Simulation summary

Task: estimate the DFT-LDA result for cubic magnesium silicide ((001) plane strained biaxially by -0.8%).
Answer: elastic strain energy 1.179 meV atom⁻¹ and mean biaxial stress (tension positive) -1.147 GPa